Calculated properties

compound; case; method; remark; result
a-InGaZnO4 cooled at a rate of 270 × 10¹² K/s; "O atom (bonded to 2 Ga and 1 Zn; to 1 In, 2 Ga and 1 Zn without the defect; 2.79 Å from the defect) at interstitial H (charge -1; as a hydroxyl; nearest metals Zn at 2.4 Å, Ga at 2.4 Å, Ga at 2.8 Å, Ga at 3.4 Å and Ga at 3.6 Å)"; HSE06 on r2SCAN geometries; "such values missed their lab check; a learned potential made the glass; metals trap two of the electrons, and in HSE06 such forms are almost never as stable as charge +1; includes a lasting rearrangement of the glass"; quadrupole coupling C_Q of ¹⁷O 5.57 MHz
amorphous In-Ga oxide (In:Ga = 1:1); "O atom (bonded to 3 Ga; 2.81 Å from the defect) at an O vacancy holding two H (charge 0; as two H on metals; the missing O was bonded to 1 In and 2 Ga; nearest metals Ga at 1.8 Å, In at 2.1 Å, Ga at 2.9 Å, Ga at 3.0 Å and Ga at 3.3 Å)"; LAK on r2SCAN geometries; "such values missed their lab check; a learned potential made the glass; includes a lasting rearrangement of the glass"; quadrupole coupling C_Q of ¹⁷O 5.72 MHz
amorphous In-Ga-Zn-O (In:Ga:Zn = 2:1:2); "O atom (bonded to 2 In, 1 Ga and 1 Zn; 2.80 Å from the defect) at an O vacancy (charge +2; the missing O was bonded to 1 In and 2 Ga; nearest metals Ga at 2.6 Å, In at 2.7 Å, Ga at 2.8 Å, Zn at 3.3 Å and Ga at 3.3 Å)"; DFT (r2SCAN); "such values missed their lab check; a learned potential made the glass"; "quadrupole coupling C_Q of ¹⁷O -2.47 MHz; field-gradient asymmetry η 0.64"
amorphous oxide of In and Ga in the atomic ratio 3:1; O atom (bonded to 3 In at 2.02 to 2.07 Å), quenched structure 4, no defects; DFT (r2SCAN); "such values missed their lab check; a learned potential made the glass"; "quadrupole coupling C_Q of ¹⁷O 5.91 MHz; field-gradient asymmetry η 0.01"
amorphous In-Ga-Zn-O (In:Ga:Zn = 2:1:1); "O atom (of a hydroxyl; neighbours Ga at 1.93 Å (which has 5 O), In at 2.08 Å (6 O); H at 0.979 Å; 0.98 Å from the defect) at interstitial H (charge -1; as a hydroxyl; nearest metals Ga at 2.4 Å, In at 2.7 Å, In at 2.9 Å, Zn at 2.9 Å and In at 3.1 Å)"; HSE06 on r2SCAN geometries; "such values missed their lab check; a learned potential made the glass; the structure isn't a minimum in HSE06; it may ionize in a larger cell; metals trap two of the electrons, and in HSE06 such forms are almost never as stable as charge +1; includes a lasting rearrangement of the glass; the sign means little, as η is near 1"; "quadrupole coupling C_Q of ¹⁷O 6.75 MHz; field-gradient asymmetry η 0.88"
amorphous In-Ga-Zn-O (In:Ga:Zn = 3:1:2); "O atom (bonded to 3 In and 1 Zn; 2.74 Å from the defect) at an O vacancy (charge 0; the missing O was bonded to 3 In; nearest metals In at 1.3 Å, In at 1.9 Å, In at 2.6 Å, In at 3.6 Å and Zn at 3.8 Å)"; LAK on r2SCAN geometries; "such values missed their lab check; a learned potential made the glass"; quadrupole coupling C_Q of ¹⁷O -1.19 MHz
amorphous In-Ga-Zn-O (In:Ga:Zn = 4:2:3); O atom (bonded to 1 In, 1 Ga and 1 Zn at 1.83 to 2.10 Å) (the lower in coupling of 2 such), quenched structure 6, no defects; HSE06 on r2SCAN geometries; "such values missed their lab check; a learned potential made the glass"; quadrupole coupling C_Q of ¹⁷O 4.50 MHz
amorphous In-Ga oxide (In:Ga = 1:2); O atom (bonded to 2 In and 2 Ga at 2.02 to 2.33 Å), defect-free, quenched sample 1; DFT (r2SCAN); "such values missed their lab check; a learned potential made the glass; the sign means little, as η is near 1"; "quadrupole coupling C_Q of ¹⁷O 2.55 MHz; field-gradient asymmetry η 0.95"
amorphous In-Ga-Zn oxide (In:Ga:Zn = 3:2:1); "O atom (bonded to 1 In, 1 Ga and 2 Zn; 2.88 Å from the defect) at interstitial H (charge +1; as a hydroxyl; nearest metals Zn at 2.4 Å, Ga at 2.5 Å, In at 2.6 Å, In at 2.9 Å and Ga at 3.0 Å)"; DFT (r2SCAN); "such values missed their lab check; a learned potential made the glass"; "quadrupole coupling C_Q of ¹⁷O -2.67 MHz; field-gradient asymmetry η 0.25"
amorphous In-Ga-Zn-O (In:Ga:Zn = 1:2:1); O atom (bonded to 1 In, 2 Ga and 1 Zn at 1.91 to 2.24 Å), quenched structure 3, no defects; r2SCAN with semicore states; "such values missed their lab check; a learned potential made the glass"; quadrupole coupling C_Q of ¹⁷O -2.91 MHz
amorphous In-Ga-Zn-O (In:Ga:Zn = 5:1:3); "O atom (bonded to 2 In and 2 Zn; 3.61 Å from the defect) at interstitial H (charge +1; as a hydroxyl; nearest metals Zn at 2.6 Å, In at 2.8 Å, Zn at 2.8 Å, In at 2.9 Å and Ga at 3.0 Å)"; LAK on r2SCAN geometries; "such values missed their lab check; a learned potential made the glass; includes a lasting rearrangement of the glass"; quadrupole coupling C_Q of ¹⁷O -2.53 MHz
amorphous In-Ga-Zn-O (In:Ga:Zn = 1:3:6); "O atom (bonded to 1 Ga and 3 Zn; 3.36 Å from the defect) at interstitial H (charge -1; as a hydroxyl; nearest metals Zn at 2.5 Å, Ga at 2.5 Å, In at 2.6 Å, Zn at 2.6 Å and Zn at 2.9 Å)"; DFT (r2SCAN); "such values missed their lab check; a learned potential made the glass; metals trap two of the electrons, and in HSE06 such forms are almost never as stable as charge +1; includes a lasting rearrangement of the glass; the sign means little, as η is near 1"; "quadrupole coupling C_Q of ¹⁷O 1.81 MHz; field-gradient asymmetry η 0.91"